Calculated properties

Formula & Space group & Method & Result \\
\hline
Sr-Zn-In compound Sr$_{3}$Zn$_{2}$In$_{4}$ & C2/m, monoclinic & r2SCAN meta-GGA & states at the Fermi level per eV per atom of its element (Sr 4d) 0.43; states at the Fermi level per eV per atom of its element (Zn 3d) 0.008; states at the Fermi level per eV per atom of its element (In 5s) 0.021; states at the Fermi level per eV per atom of its element (In 5p) 0.48 \\
EuNiIO$_{6}$ & P312, trigonal & r2SCAN meta-GGA & states at the Fermi level per eV per atom of its element (Eu 5d) 0.023; states at the Fermi level per eV per atom of its element (Eu 4f) 1.50; states at the Fermi level per eV per atom of its element (Ni 3d) 0.58; states at the Fermi level per eV per atom of its element (I 5p) 0.006; states at the Fermi level per eV per atom of its element (O 2p) 0.16 \\
copper gold germanide (Cu$_{2}$Au$_{4}$Ge) & Cmmm, orthorhombic & r2SCAN meta-GGA & states at the Fermi level per eV per atom of its element (Cu 3d) 0.12; states at the Fermi level per eV per atom of its element (Au 5d) 0.12; states at the Fermi level per eV per atom of its element (Ge 4s) 0.056; states at the Fermi level per eV per atom of its element (Ge 4p) 0.54 \\
Ba-Ca-Ga compound Ba$_{2}$CaGa$_{2}$ & R-3m, rhombohedral & r2SCAN meta-GGA & states at the Fermi level per eV per atom of its element (Ba 5d) 0.54; states at the Fermi level per eV per atom of its element (Ca 3d) 0.24; states at the Fermi level per eV per atom of its element (Ga 4s) 0.012; states at the Fermi level per eV per atom of its element (Ga 4p) 0.41 \\
NbPd6Sb & P4/mmm & r2SCAN meta-GGA & states at the Fermi level per eV per atom of its element (Nb 4d) 1.08; states at the Fermi level per eV per atom of its element (Pd 4d) 0.37; states at the Fermi level per eV per atom of its element (Sb 5s) 0.022; states at the Fermi level per eV per atom of its element (Sb 5p) 1.18 \\
calcium lanthanum telluride (CaLa$_{2}$Te$_{3}$) & P-3m1, trigonal & r2SCAN+rVV10 & states at the Fermi level per eV per atom of its element (Ca 3d) 0.22; states at the Fermi level per eV per atom of its element (La 5d) 0.92; states at the Fermi level per eV per atom of its element (La 4f) 0.21; states at the Fermi level per eV per atom of its element (Te 5s) 0.002; states at the Fermi level per eV per atom of its element (Te 5p) 0.046 \\
Sc-Ru-Au compound Sc$_{8}$Ru$_{2}$Au & Imm2, orthorhombic & r2SCAN meta-GGA & states at the Fermi level per eV per atom of its element (Sc 3d) 0.70; states at the Fermi level per eV per atom of its element (Ru 4d) 0.20; states at the Fermi level per eV per atom of its element (Au 5d) 0.053 \\
tantalum silicide (Ta$_{3}$Si$_{2}$) & P4/mbm, tetragonal & r2SCAN meta-GGA & states at the Fermi level per eV per atom of its element (Ta 5d) 0.80; states at the Fermi level per eV per atom of its element (Si 3p) 0.12 \\